Simulation summary

Task: estimate the rev-vdW-DF2 result for Sn3C [P6_3mc].
Answer: density of states within about 0.2 eV of the Fermi level 0.490 states/eV per atom

Task: estimate the vdW-DF-C09 result for BaLi2AlS4 [I222].
Answer: density of states within about 0.2 eV of the Fermi level 0.968 states/eV per atom

Q: What does r²SCAN give for In4NP2As [R3m]?
A: The density of states within about 0.2 eV of the Fermi level is 0.064 states/eV per atom.

Q: What does WC give for TaNiSi [F-43m] ((001)-plane biaxial strain: +2%, cell clamped out of plane)?
A: The density of states within about 0.2 eV of the Fermi level is 0.775 states/eV per atom and the mean Fermi velocity is 3.663 10⁵ m/s.

Task: estimate the HISS result for MgY2Ag [P4/mmm].
Answer: density of states within about 0.2 eV of the Fermi level 0.628 states/eV per atom and mean Fermi velocity 4.520 10⁵ m/s

Q: What does SCAN+rVV10 give for ZrNbRu2 [P4/mmm]?
A: The density of states within about 0.2 eV of the Fermi level is 0.918 states/eV per atom and the mean Fermi velocity is 2.880 10⁵ m/s.

Q: What does HISS give for V2AuC [R-3m]?
A: The density of states within about 0.2 eV of the Fermi level is 0.357 states/eV per atom and the mean Fermi velocity is 4.878 10⁵ m/s.

Task: estimate the r²SCAN result for WTiN [C2/m].
Answer: density of states within about 0.2 eV of the Fermi level 0.590 states/eV per atom, Drude plasma energy (mean over directions) 2.979 eV and resistivity times mean free path, ρλ (mean over directions) 16.61 10⁻¹⁶ Ω m²

Task: estimate the SCAN+rVV10 result for CsKAl2Pb2 [P4mm] (on the lattice of CsKIn2Pb2) (remark: doubtful).
Answer: density of states within about 0.2 eV of the Fermi level 0.325 states/eV per atom

Q: What does LDA (VWN) give for HfTaAg [P4/nmm]?
A: The density of states within about 0.2 eV of the Fermi level is 0.854 states/eV per atom.

Task: estimate the r²SCAN result for TiSi2Se6 [P-31m].
Answer: density of states within about 0.2 eV of the Fermi level 0.215 states/eV per atom

Task: estimate the r2SCAN+rVV10 result for D019 Mn3Ge ((0001) biaxial strain, ε = +2.4%).
Answer: density of states within about 0.2 eV of the Fermi level 0.747 states/eV per atom, spin polarisation near the Fermi level -41.38 % and largest spin moment on one atom 3.647 μB
In experiments on unstrained Mn3Ge (hexagonal, P63/mmc), the ordered moment is 2 μB (for Mn, neutron diffraction).

Task: estimate the HSE06 result for TaNi5 [Cmmm] ((001)-plane biaxial strain: -2.25%, cell clamped out of plane).
Answer: density of states within about 0.2 eV of the Fermi level 0.416 states/eV per atom, energy relative to the unstrained cell 19.16 meV/atom and mean in-plane stress, positive in tension -12.64 GPa

Q: What does r²SCAN give for Hf2O [Pnnm]?
A: The density of states within about 0.2 eV of the Fermi level is 0.268 states/eV per atom, the Drude plasma energy (mean over directions) is 3.147 eV and the resistivity times mean free path, ρλ (mean over directions) is 25.85 10⁻¹⁶ Ω m².

Q: What does r2SCAN+SOC give for Hf3N2 [R-3m] (lattice fixed to that of Ti3N2)?
A: The density of states within about 0.2 eV of the Fermi level is 0.295 states/eV per atom.

Task: estimate the r2SCAN+rVV10 result for RuLiO3 [Pmmm].
Answer: density of states within about 0.2 eV of the Fermi level 0.657 states/eV per atom

Task: estimate the LDA (VWN) result for BaLa2Cu [P4mm] (lattice fixed to that of BaLa2Ag).
Answer: density of states within about 0.2 eV of the Fermi level 1.416 states/eV per atom and mean Fermi velocity 2.531 10⁵ m/s

Q: What does r²SCAN give for Cu2ZrP2 [P-3m1] (+3% [0001] uniaxial strain)?
A: The density of states within about 0.2 eV of the Fermi level is 0.143 states/eV per atom, the energy relative to the unstrained cell is 8.323 meV/atom and the uniaxial stress, positive in tension is 5.666 GPa.

Task: estimate the r2SCAN+D3(BJ)+SOC result for Ti3Ru [Immm].
Answer: density of states within about 0.2 eV of the Fermi level 0.992 states/eV per atom and mean Fermi velocity 2.807 10⁵ m/s

Task: estimate the TM result for Ca2CuO4 [I4/mmm] (lattice fixed to that of Sr2CuO4).
Answer: density of states within about 0.2 eV of the Fermi level 0.533 states/eV per atom

Q: What does WC give for Ba2MgCd3Ge4 [C222] ((001) biaxial strain, ε = +1%) (remark: doubtful)?
A: The density of states within about 0.2 eV of the Fermi level is 0.381 states/eV per atom.

Q: What does SCAN give for Sc2AsS [P6_3/mmc]?
A: The density of states within about 0.2 eV of the Fermi level is 0.448 states/eV per atom.

Task: estimate the r²SCAN result for MgPd2Cu [P4/mmm].
Answer: density of states within about 0.2 eV of the Fermi level 0.211 states/eV per atom, mean Fermi velocity 8.170 10⁵ m/s, Drude plasma energy (mean over directions) 5.430 eV, Drude plasma energy (in the basal plane) 5.653 eV, Drude plasma energy (along c) 4.956 eV and resistivity times mean free path, ρλ (mean over directions) 15.89 10⁻¹⁶ Ω m²

Q: What does GGA-PBEsol give for AgRu2 [I4/mcm]?
A: The density of states within about 0.2 eV of the Fermi level is 1.228 states/eV per atom, the Drude plasma energy (mean over directions) is 3.359 eV, the Drude plasma energy (in the basal plane) is 3.300 eV, the Drude plasma energy (along c) is 3.473 eV, the resistivity times mean free path, ρλ (mean over directions) is 10.96 10⁻¹⁶ Ω m² and the resistivity times mean free path, ρλ (in the basal plane) is 10.75 10⁻¹⁶ Ω m².

Q: What does r2SCAN+SOC give for Ag4CuGaAs [P4/mmm]?
A: The density of states within about 0.2 eV of the Fermi level is 0.328 states/eV per atom.

Q: What does WC give for V3Mo2 [R-3m]?
A: The density of states within about 0.2 eV of the Fermi level is 0.841 states/eV per atom.

Task: estimate the GGA-PBEsol result for TaVNbRu [P4mm] (lattice fixed to that of TaVMoRu).
Answer: density of states within about 0.2 eV of the Fermi level 0.660 states/eV per atom and mean Fermi velocity 4.177 10⁵ m/s

Q: What does SG4 give for VTa2NbC4 [Pmmm]?
A: The density of states within about 0.2 eV of the Fermi level is 0.404 states/eV per atom.

Task: estimate the r2SCAN+rVV10+SOC result for AuRhIn2 [P4/mmm] (on the lattice of IrRhIn2).
Answer: density of states within about 0.2 eV of the Fermi level 0.333 states/eV per atom and mean Fermi velocity 8.650 10⁵ m/s

Task: estimate the LDA (VWN) result for MgY3N [Pm-3m] ((001) biaxial strain, ε = +1.5%) (remark: doubtful: the average over energy may be far from the value at the Fermi level itself, and can even change the other way).
Answer: density of states within about 0.2 eV of the Fermi level 1.083 states/eV per atom

Task: estimate the r2SCAN+SOC result for Au2In3Ag [P-4m2].
Answer: density of states within about 0.2 eV of the Fermi level 0.348 states/eV per atom

Q: What does GGA-PBEsol give for CaNi2P2 [I4/mmm]?
A: The density of states within about 0.2 eV of the Fermi level is 0.430 states/eV per atom.